DFT results

Crystal; Method; Result
oxygen adlayer on a Be(0001) slab at +4.5% strain with the second metal layer replaced by Ni; PET-MAD (a learned potential); "ΔE_ads(O, θ = 1/4 ML) -5.36 eV; differential adsorption energy of oxygen on going from 1/4 to 1/2 monolayer -5.53 eV; E_ads(O) from 1/2 to 1 ML -4.49 eV; ω⊥ of adsorbed O at θ = 1/4 ML 478 cm-1"
O/V(110) system at an applied strain of -4.95%; the mean of r²SCAN and BEEF-vdW; "ΔE_ads(O, θ = 1/4 ML) -4.92 eV; differential adsorption energy of oxygen on going from 1/4 to 1/2 monolayer -4.01 eV; E_ads(O) from 1/2 to 1 ML -2.86 eV; surface–subsurface layer swap energy with adsorbed O 0.00 eV/atom"
atomic oxygen on the Pt(111) surface; the mean of r²SCAN and BEEF-vdW; "ΔE_ads(O, θ = 1/4 ML) -1.06 eV; differential adsorption energy of oxygen on going from 1/4 to 1/2 monolayer -0.527 eV; E_ads(O) from 1/2 to 1 ML 0.598 eV; change in surface work function upon adsorption of 1/4 ML 0.12 eV; ω⊥ of adsorbed O at θ = 1/4 ML 461 cm-1; surface–subsurface layer swap energy with adsorbed O 0.00 eV/atom"
oxygen on a monolayer of Al on Hf on Al(111) at +8% strain; PET-MAD (a learned potential); "ΔE_ads(O, θ = 1/4 ML) -5.64 eV; differential adsorption energy of oxygen on going from 1/4 to 1/2 monolayer -5.77 eV; E_ads(O) from 1/2 to 1 ML -6.28 eV; ω⊥ of adsorbed O at θ = 1/4 ML 270 cm-1"
atomic oxygen on the Co(0001) surface; the mean of r²SCAN and BEEF-vdW; "ΔE_ads(O, θ = 1/4 ML) -2.59 eV; differential adsorption energy of oxygen on going from 1/4 to 1/2 monolayer -1.70 eV; E_ads(O) from 1/2 to 1 ML -0.842 eV; ω⊥ of adsorbed O at θ = 1/4 ML 503 cm-1; surface–subsurface layer swap energy with adsorbed O 0.00 eV/atom"
adsorbed oxygen on a single-layer Re skin on Ta(110); PET-MAD (a learned potential); "ΔE_ads(O, θ = 1/4 ML) -5.00 eV; differential adsorption energy of oxygen on going from 1/4 to 1/2 monolayer -3.98 eV; E_ads(O) from 1/2 to 1 ML -3.36 eV; ω⊥ of adsorbed O at θ = 1/4 ML 386 cm-1"
O/Be(0001) system at an applied strain of -3.9%; BEEF-vdW (Quantum ESPRESSO, free layers: 2, k points: 12, layers: 4); "ΔE_ads(O, θ = 1/4 ML) -3.63 eV; differential adsorption energy of oxygen on going from 1/4 to 1/2 monolayer -2.82 eV; E_ads(O) from 1/2 to 1 ML 0.203 eV; change in surface work function upon adsorption of 1/4 ML 0.49 eV; ω⊥ of adsorbed O at θ = 1/4 ML 530 cm-1"
oxygen on a monolayer of Ir on V on Pd(111) at +2.5% strain; the mean of r²SCAN and BEEF-vdW; "ΔE_ads(O, θ = 1/4 ML) -1.55 eV; differential adsorption energy of oxygen on going from 1/4 to 1/2 monolayer -0.962 eV; E_ads(O) from 1/2 to 1 ML -0.235 eV; ω⊥ of adsorbed O at θ = 1/4 ML 420 cm-1; surface–subsurface layer swap energy with adsorbed O -1.1 eV/atom"
oxygen on a monolayer of Ti on Rh on Os(0001); PET-MAD (a learned potential); "ΔE_ads(O, θ = 1/4 ML) -6.44 eV; differential adsorption energy of oxygen on going from 1/4 to 1/2 monolayer -6.46 eV; E_ads(O) from 1/2 to 1 ML -5.78 eV; ω⊥ of adsorbed O at θ = 1/4 ML 520 cm-1"
O/Ag(111) system at an applied strain of +1%; r²SCAN (our DFT code); "ΔE_ads(O, θ = 1/4 ML) -0.478 eV; differential adsorption energy of oxygen on going from 1/4 to 1/2 monolayer 0.499 eV; E_ads(O) from 1/2 to 1 ML 1.51 eV; change in surface work function upon adsorption of 1/4 ML 1.17 eV; ω⊥ of adsorbed O at θ = 1/4 ML 373 cm-1"
atomic oxygen on the Tc(0001) surface; the mean of r²SCAN and BEEF-vdW; "ΔE_ads(O, θ = 1/4 ML) -3.60 eV; differential adsorption energy of oxygen on going from 1/4 to 1/2 monolayer -3.36 eV; E_ads(O) from 1/2 to 1 ML -2.78 eV; change in surface work function upon adsorption of 1/4 ML 0.33 eV; ω⊥ of adsorbed O at θ = 1/4 ML 506 cm-1; surface–subsurface layer swap energy with adsorbed O 0.00 eV/atom"
oxygen adlayer on a Pt(111) slab at +1% strain with the second metal layer replaced by Pd; BEEF-vdW (Quantum ESPRESSO); "ΔE_ads(O, θ = 1/4 ML) -1.18 eV; differential adsorption energy of oxygen on going from 1/4 to 1/2 monolayer -0.647 eV; change in surface work function upon adsorption of 1/4 ML 0.20 eV; ω⊥ of adsorbed O at θ = 1/4 ML 402 cm-1"
oxygen on a monolayer of Re on Cu on Pd(111) at -4% strain; PET-MAD (a learned potential); "ΔE_ads(O, θ = 1/4 ML) -4.86 eV; differential adsorption energy of oxygen on going from 1/4 to 1/2 monolayer -4.15 eV; E_ads(O) from 1/2 to 1 ML -3.94 eV; ω⊥ of adsorbed O at θ = 1/4 ML 558 cm-1"
atomic oxygen on the Re(0001) surface; r²SCAN (VASP); "ΔE_ads(O, θ = 1/4 ML) -3.76 eV; differential adsorption energy of oxygen on going from 1/4 to 1/2 monolayer -3.69 eV; change in surface work function upon adsorption of 1/4 ML 0.16 eV; ω⊥ of adsorbed O at θ = 1/4 ML 564 cm-1"
atomic oxygen on the Nb(110) surface; BEEF-vdW (Quantum ESPRESSO, free layers: 2, layers: 4); "ΔE_ads(O, θ = 1/4 ML) -4.66 eV; change in surface work function upon adsorption of 1/4 ML -0.05 eV"
O/Ir(111) system at an applied strain of -4.5%; the mean of r²SCAN and BEEF-vdW; "ΔE_ads(O, θ = 1/4 ML) -1.35 eV; differential adsorption energy of oxygen on going from 1/4 to 1/2 monolayer -0.991 eV; change in surface work function upon adsorption of 1/4 ML 0.38 eV; ω⊥ of adsorbed O at θ = 1/4 ML 528 cm-1; surface–subsurface layer swap energy with adsorbed O 0.00 eV/atom"
O_ads on Os/Re(0001) capped with one monolayer of Pt (strain = +4%); BEEF-vdW (Quantum ESPRESSO, free layers: 2, layers: 4); "ΔE_ads(O, θ = 1/4 ML) -0.899 eV; differential adsorption energy of oxygen on going from 1/4 to 1/2 monolayer -0.505 eV; E_ads(O) from 1/2 to 1 ML 0.339 eV; ω⊥ of adsorbed O at θ = 1/4 ML 401 cm-1"
oxygen on a monolayer of W on Mo on W(110); PET-MAD (a learned potential); "ΔE_ads(O, θ = 1/4 ML) -4.87 eV; differential adsorption energy of oxygen on going from 1/4 to 1/2 monolayer -5.05 eV; E_ads(O) from 1/2 to 1 ML -4.41 eV; ω⊥ of adsorbed O at θ = 1/4 ML 505 cm-1"
O/Ni(111) system at an applied strain of +2%; r²SCAN (VASP); "ΔE_ads(O, θ = 1/4 ML) -2.51 eV; change in surface work function upon adsorption of 1/4 ML 0.91 eV; ω⊥ of adsorbed O at θ = 1/4 ML 492 cm-1"
O/Ru(0001) system at an applied strain of +10%; r²SCAN (our DFT code); "ΔE_ads(O, θ = 1/4 ML) -3.35 eV; ω⊥ of adsorbed O at θ = 1/4 ML 364 cm-1"
O/Al(111) system at an applied strain of -2.5%; the mean of r²SCAN and BEEF-vdW; "ΔE_ads(O, θ = 1/4 ML) -4.37 eV; differential adsorption energy of oxygen on going from 1/4 to 1/2 monolayer -4.54 eV; E_ads(O) from 1/2 to 1 ML -4.92 eV; change in surface work function upon adsorption of 1/4 ML -0.02 eV; surface–subsurface layer swap energy with adsorbed O 0.00 eV/atom"
atomic oxygen on the Zr(0001) surface; r²SCAN (VASP, free layers: 2, k points: 12, layers: 4); "ΔE_ads(O, θ = 1/4 ML) -6.30 eV; differential adsorption energy of oxygen on going from 1/4 to 1/2 monolayer -6.13 eV; E_ads(O) from 1/2 to 1 ML -5.44 eV; change in surface work function upon adsorption of 1/4 ML -0.23 eV; ω⊥ of adsorbed O at θ = 1/4 ML 435 cm-1"
O_ads on V/Rh(111) capped with one monolayer of Al (strain = -2.5%); PET-MAD (a learned potential); "ΔE_ads(O, θ = 1/4 ML) -5.01 eV; differential adsorption energy of oxygen on going from 1/4 to 1/2 monolayer -4.93 eV; E_ads(O) from 1/2 to 1 ML -5.25 eV; ω⊥ of adsorbed O at θ = 1/4 ML 455 cm-1"
O/Rh(111) system at an applied strain of -2.7%; PET-MAD (a learned potential); "ΔE_ads(O, θ = 1/4 ML) -2.72 eV; differential adsorption energy of oxygen on going from 1/4 to 1/2 monolayer -2.23 eV; E_ads(O) from 1/2 to 1 ML -0.854 eV; ω⊥ of adsorbed O at θ = 1/4 ML 538 cm-1"
oxygen on Pd(111) at -2.7% strain; r²SCAN (VASP); "ΔE_ads(O, θ = 1/4 ML) -1.23 eV; change in surface work function upon adsorption of 1/4 ML 0.46 eV"
chemisorbed oxygen on Cu/Re(0001) capped with one monolayer of Re; the mean of r²SCAN and BEEF-vdW; "ΔE_ads(O, θ = 1/4 ML) -3.57 eV; differential adsorption energy of oxygen on going from 1/4 to 1/2 monolayer -3.53 eV; E_ads(O) from 1/2 to 1 ML -3.04 eV; change in surface work function upon adsorption of 1/4 ML -0.13 eV; ω⊥ of adsorbed O at θ = 1/4 ML 511 cm-1; surface–subsurface layer swap energy with adsorbed O -0.072 eV/atom"
chemisorbed oxygen on Os/Ru(0001) capped with one monolayer of Ru; the mean of r²SCAN and BEEF-vdW; "ΔE_ads(O, θ = 1/4 ML) -2.78 eV; differential adsorption energy of oxygen on going from 1/4 to 1/2 monolayer -2.21 eV; E_ads(O) from 1/2 to 1 ML -1.60 eV; change in surface work function upon adsorption of 1/4 ML 0.24 eV; ω⊥ of adsorbed O at θ = 1/4 ML 487 cm-1; surface–subsurface layer swap energy with adsorbed O 0.17 eV/atom"
adsorbed oxygen on a single-layer Ni skin on Co(0001); HSE06 (our DFT code); "ΔE_ads(O, θ = 1/4 ML) -2.18 eV; E_ads(O) from 1/2 to 1 ML 0.983 eV; change in surface work function upon adsorption of 1/4 ML 1.53 eV"
atomic oxygen on the Ti(0001) surface; HSE06 (our DFT code, free layers: 2, k points: 12, layers: 4, vacuum ang: 18); "ΔE_ads(O, θ = 1/4 ML) -6.40 eV; differential adsorption energy of oxygen on going from 1/4 to 1/2 monolayer -6.09 eV; change in surface work function upon adsorption of 1/4 ML -0.35 eV"
O_ads on Pd/Au(111) capped with one monolayer of Li (strain = +2%); PET-MAD (a learned potential); "ΔE_ads(O, θ = 1/4 ML) -4.17 eV; differential adsorption energy of oxygen on going from 1/4 to 1/2 monolayer -3.43 eV; E_ads(O) from 1/2 to 1 ML -2.55 eV; ω⊥ of adsorbed O at θ = 1/4 ML 302 cm-1"
O_ads on Pt/Au(111) capped with one monolayer of Re (strain = +3%); the mean of r²SCAN and BEEF-vdW; "ΔE_ads(O, θ = 1/4 ML) -4.08 eV; differential adsorption energy of oxygen on going from 1/4 to 1/2 monolayer -3.93 eV; E_ads(O) from 1/2 to 1 ML -3.33 eV; ω⊥ of adsorbed O at θ = 1/4 ML 406 cm-1; surface–subsurface layer swap energy with adsorbed O 0.96 eV/atom"
adsorbed oxygen on a single-layer Al skin on Ag(111); RPA (VASP); "ΔE_ads(O, θ = 1/4 ML) -4.20 eV; differential adsorption energy of oxygen on going from 1/4 to 1/2 monolayer -5.12 eV; E_ads(O) from 1/2 to 1 ML -5.93 eV"